Simulation summary

AgBiO3 (R-3), on the lattice of NaBiO3 / PBE / mean distance to the nearest neighbour: 2.187 Å / mean distance from the Ag site to its 6 nearest neighbours: 2.479 Å
Mg3 Sb2 (No. 164), -2.25% biaxial strain in the (0001) plane, other dimensions held / PBEsol / energy relative to the unstrained cell: 9.955 meV/atom / mean in-plane stress, positive in tension: -2.895 GPa
orthorhombic perovskite BaPbO$_3$, started as C2/m / PBEsol / theoretical band gap: 0.27 eV
Nb1 O4 Ru1 (No. 119) / RPBE (remark: doubtful) / net magnetic moment: 0.08 μB per atom
Al1 As1 Fe1 Mn1 (No. 4) / PBEsol / shortest distance from Mn to its first shell of neighbours: 2.362 Å / longest distance from Mn to its first shell of neighbours: 3.013 Å
CsCl-type NiMn, -4.5% uniaxial strain along [111], other dimensions held / PW91 / theoretical band gap: 0.00 eV [measured: unstrained NiMn (L1_0, P4/mmm): band gap = 0 eV (a metal, no gap)]
Co1 Mn1 Ni2 (No. 47), -0.5% uniaxial strain along [001] / PBEsol / lattice constant a: 2.461 Å / lattice constant b: 3.514 Å / lattice constant c: 4.916 Å / density: 9.033 g/cm³ / mean distance to the nearest neighbour: 2.433 Å / shortest distance from Co to its first shell of neighbours: 2.458 Å
Cl3 In1, nanosheet / PBEsol / mean electron effective mass: 0.75 electron masses
Pd1 Sb2 Sn1 (No. 160) / WC (remark: doubtful: it includes the strain energy of another functional's geometry) / formation energy: -0.01 eV per atom
Cl3 P1 Sc2 (No. 123), -1.5% uniaxial strain along [110] / PET-MAD-S 1.6 (machine-learned potential) / volume: 22.7 Å³ per atom
In2GaAlN4 (Cm), +0.75% uniaxial strain along [100] / PBE / hole mass (harmonic mean over directions): 0.282 m_e / energy relative to the unstrained cell: 0.439 meV/atom / uniaxial stress, positive in tension: 1.483 GPa
Co1 Fe1 Ni2 (No. 25) / LDA / volume: 10.2 Å³ per atom